DFT results

- magnesium metasilicate post-perovskite (Cmcm): DD-r²SCANH theoretical band gap 8.9 eV [observed: MgSiO3 (enstatite, Pbca): band gap 8.8 eV (300 K, normal-incidence specular reflectance)]
- BFe2Pd (Cmcm): PBEsol theoretical band gap 0.0 eV